Computed values

- face-centered cubic Pd, (311) slab, 5.8-Å-thick slab: vdW-DF-C09 density of states within about 0.2 eV of the Fermi level 2.190 states/eV per atom
- Ba₃HfTi₂O₉ (barium hafnium titanium oxide) (P3̄m1), point defect Ni_Ti, 1/4 substitution: r2SCAN lattice constant a 5.696 Å, lattice constant c 6.983 Å, mean distance from the doped site to its 6 nearest neighbours 1.942 Å, change in volume per atom -1.774 %
- orthorhombic inverse perovskite Sr₃SiO: r2SCAN+rVV10 formation energy -1.5 eV/atom
- Rb₄K₂Fe₂O₅ (rubidium potassium iron oxide) (Cm), point defect Sr_K, 1/4 substitution: PBEsol substitution energy -0.6 eV
- SrCuAsF (P4/nmm): PET-MAD-S 1.6 (machine-learned potential) shear modulus (Hill average) 27.94 GPa, Young's modulus (Hill average) 73.88 GPa, elastic constant C11 106.3 GPa, elastic constant C12 48.66 GPa, elastic constant C13 59.33 GPa, elastic constant C33 79.20 GPa
- YScCS (R3m), (112̄0) slab, 8.9-Å-thick slab: HSE06 calculated smallest direct gap 0.835 eV
- W-Rh compound WRh₃ (Pm3̄m): PBEsol elastic constant C44 209.4 GPa, Poisson's ratio (Hill average) 0.266, longitudinal speed of sound in a polycrystal 6.145 km/s, transverse speed of sound in a polycrystal 3.470 km/s, elastic Debye temperature 477.9 K
- CaCuPd3Zn2 (Fmm2): PET-OMAD-S (machine-learned potential) volume 16 Å³/atom
- KBr3 (P-1), (001) surface, 7.0 Å film: WC (remark: doubtful: it includes the strain energy of another functional's geometry) surface energy 0.1 J/m2
- Ti₃Cu₃S₈ (titanium copper sulfide) (R3̄m): LDA volume 17 Å³/atom
- Sc-Ta-Co compound Sc₃TaCo₄ (P4/mmm), neutral point defect Ta_Co (8-fold site), 32-atom cell, chemical potentials of the pure elements: r2SCAN formation energy 3.0 eV
- BaIrRhSi₂ (barium iridium rhodium silicide) (I4̄m2), neutral point defect Ir_Si, 25-atom host supercell: r2SCAN mean outward shift of the defect site's first shell of neighbours -0.126 Å, largest shift of a host atom 0.320 Å